Simulation summary

r²SCAN on HSE06 geometries predicts that a nearest-neighbor C(O)–P(Si) pair in alpha-quartz SiO2 (charge 0, spin 1/2, about C1 symmetry, nucleus: O with 2 Si at 1.60 to 1.63 Å, 2.85 Å from the atom with the most spin) (remark: in a test radical the isotropic part was over 25% off the all-electron value) has a ¹⁷O isotropic hyperfine coupling constant of -1.64 MHz and an A_dip(¹⁷O) (A∥ = A_iso + 2A_dip) of -1.82 MHz.